We ran DD-r2SCAN on Ag at an interstitial site in wurtzite GaN (P6₃mc, #186) (in its lowest form at each charge) (remark: not checked against measurements) and found that its P_min (q = +1, EF at VBM), lowest principal value of the elastic dipole tensor Pij (P > 0 for expansion) is 22.7 eV, its median eigenvalue of Pij for q = +1 and EF = Ev (positive = lattice expansion) is 24.3 eV and its P_max(q = +1, EF = E_VBM), largest eigenvalue of the elastic dipole tensor (positive = expansion) is 27.8 eV. We ran RPBE at r2SCAN's lattice on N incorporated on the O sublattice neighboring a missing O atom in monoclinic HfO₂ (P2₁/c, #14) (charge +3, at a 3-fold site of O, C1 symmetry) and found that its N–O bond length at the defect is 1.527 Å. When Al₀.₆₇Sc₀.₃₃N:Ga (16.7 cat%), layered hexagonal structure with the layers fixed flat (clamped to the wurtzite phase's (0001) plane at -2% biaxial strain, one quasi-random Al24Sc16Ga8N48 cell) is calculated with r2SCAN+rVV10 (remark: not checked against measurements), the energy relative to the wz film is 410.9 meV per formula unit. We ran r2SCAN on r2SCAN+rVV10 geometries on one NH3 molecule in amorphous SiO₂ containing one OH for every six silicon atoms (simulated as Si₃₆O₇₅H₆) (at one cell's lowest site, centred 2.25 Å from the nearest atom of the undisturbed glass, closest contact N to H 1.60 Å) (remark: not checked against measurements; the glass is a bond-switching model) and found that its energy of solution from the gas phase (negative if energetically favourable) is -0.64 eV. We ran HSE06 ΔSCF on r2SCAN+rVV10 geometries on an O atom (bonded to 2 Si of the surface) of reacted MoO2Cl2 (split into Cl2MoO (on N) and O (on Si)) on (2×1)-reconstructed Si(100) surface with one Si–NH₂ and one Si–H per dimer, all Si–NH₂ on the same side of the row (coverage 0.85 per nm²) (remark: not checked against measurements; other products may be lower) and found that its O 1s binding energy shift relative to O bonded to Mo in gas-phase MoO₂Cl₂ is -2.93 eV. When Te on O's site in beta-Ga2O3 (C2/m) (on the O site with 4 Ga neighbours at a mean 2.01 Å, net spin 0 μB at charge +6 and 1 μB at charge +5, in a metastable form at charge +5) is calculated with HISS (remark: it has rearranged away from the named sites; the same atoms are lower as another defect; one charge is never the lowest (negative U); an unsure charge correction; one vibration describes it poorly; such values missed their lab check), the electron–phonon coupling strength (Huang–Rhys factor) in charge state +6, from the geometry of charge state +5 is 40, the effective vibrational energy ħΩ of the charge +6 state along the +6/+5 configuration coordinate is 51 meV and the effective vibrational energy ħΩ of the charge +5 state along the +6/+5 configuration coordinate is 35 meV. We ran r2SCAN+rVV10//rev-vdW-DF2 on the reaction Al(CH3)* → Al* + CH3* on Al-terminated Al3Ta(110) (remark: this method puts whole depositions too far uphill) and found that its reaction energy with each species adsorbed separately is 0.07 eV. When Li incorporated on the Zr sublattice in monoclinic ZrO₂ (P2₁/c, #14) (in its lowest form at each charge) is calculated with HSE06 (remark: a doubtful state; the supercell may bias an open shell's anisotropy; a charge isn't stable at this strain; not checked against measurements), the Fermi level above EV at which the stable charge state changes between 0 and -1, with +2% biaxial strain in the (001) plane is 1.612 eV.